Bi2MoO4(TeO3)2 [#15] / r²SCAN+rVV10 / average Bader charge of Bi 2.09 e / average Bader charge of Mo 2.81 e / average Bader charge of Te 2.39 e / average Bader charge of O -1.18 e